Simulation summary

Compound; Case; Method; Shortest bond from adsorbate N to surface Mo [Å]; Largest Δr(C–N) upon adsorption [Å]; Largest Δr(C–H) upon adsorption [Å]
tBuNH2 adsorbed on bare Mo(110); coverage 0.89 per nm², intact; r2SCAN+rVV10; 2.32; 0.028; 0.012